Simulation summary

[r2SCAN with spin–orbit coupling] rhombohedral cadmium phosphorus triselenide (R-3): SOC-induced valence-band spin splitting = 0.00 meV, valence-band spin-splitting coefficient α = 0.00 eV Å, conduction-band spin splitting = 0.00 meV, spin-splitting parameter α of the conduction band = 0.00 eV Å
[r2SCAN+U] monoclinic La2FeGaO6 (P21/c): C44 = 99.8 GPa, C55 = 98.1 GPa, C66 = 76.5 GPa, C15 = 0.6 GPa, C25 = 2.5 GPa, C35 = -3.8 GPa
[r2SCAN] orthorhombic La3In3Al2 (Cmcm): number of 5d electrons per lanthanum atom in filled states = 2.2, occupied La 5d band center relative to the Fermi level = -1.70 eV, number of 4f electrons per lanthanum atom in filled states = 0.1, occupied La 4f band center relative to the Fermi level = -1.31 eV, number of 5s electrons per indium atom in filled states = 1.1, occupied In 5s band center relative to the Fermi level = -5.78 eV
[r2SCAN+rVV10] Ba4As (Fdd2): volume dependence of the magnetic moment, ∂ln m/∂ln V = -0.65, bulk modulus B = 11.8 GPa
[HSE06] triclinic C8H6ClNO4 (P-1): calculated band-gap energy = 3.99 eV
[r2SCAN] monoclinic YCoZn (C2/m): resistivity × MFP, worst axis = 23.7 ×10⁻¹⁶ Ω m², current spin polarization = 54 %
[r2SCAN+rVV10] triclinic C6H8Ag2N4O6S (P-1): band-gap shift per unit pressure = 2.4 meV/GPa, calculated V(dE_g/dV) = -0.05 eV, calculated volume deformation potential of the minimum direct band gap = -0.25 eV, bulk modulus B = 22.1 GPa
[r2SCAN] tetragonal VRh5Zn4 (P4/mmm): C11 = 249 GPa, C12 = 187 GPa, C13 = 177 GPa, C33 = 261 GPa, C44 = 108 GPa, C66 = 115 GPa
[r2SCAN] tetragonal Sc2MgCu2Au2Al (P-4m2): average QTAIM charge of Sc = 1.59 e, average QTAIM charge of Mg = 1.57 e, average QTAIM charge of Cu = -0.88 e, average QTAIM charge of Au = -2.11 e, average QTAIM charge of Al = 1.22 e
[r2SCAN] KHC4O4Cl2 (P1): average QTAIM charge of K = 0.90 e, average QTAIM charge of H = 0.67 e, average QTAIM charge of C = 0.96 e, average QTAIM charge of O = -1.26 e, average QTAIM charge of Cl = -0.19 e
[HSE06] C17H11BrN2 (P-1): calculated band-gap energy = 2.35 eV
[r2SCAN] tetragonal Ti4Ru5In (P4/mmm): unscreened Drude plasma frequency ħω_p = 3.87 eV, minimum unscreened plasma energy over polarizations = 2.86 eV, lowest-energy plasmon = 12.57 eV, solar absorptivity of the opaque material = 44 %, T_vis of a 10 nm film = 11 %, width of the hyperbolic region = 0.00 eV
[r2SCAN+rVV10 shifted to the HSE06 gap] SeS2 (P1): RI at 589 nm (vibration direction 18° from a) = 2.58, index of refraction at 45° to the b-axis for a wavelength of 589 nm = 2.85, principal index of refraction at λ = 589 nm with vibration direction 16° from c = 3.49
[HSE06] orthorhombic Na3PaS4 (Cmmm): calculated band-gap energy = 2.79 eV
[r2SCAN] trigonal La2Pd3PtSn2 (P3m1): number of 5d electrons per platinum atom in filled states = 9.0, occupied Pt 5d band center relative to the Fermi level = -3.38 eV, number of 5s electrons per tin atom in filled states = 1.4, occupied Sn 5s band center relative to the Fermi level = -7.91 eV, number of 5p electrons per tin atom in filled states = 2.8, occupied Sn 5p band center relative to the Fermi level = -2.92 eV
[r2SCAN+rVV10] monoclinic K2MgHfTe4 (P2/m): conduction-band effective mass along b = 0.16 m_0, electron effective mass along [101] = 1.2 m_0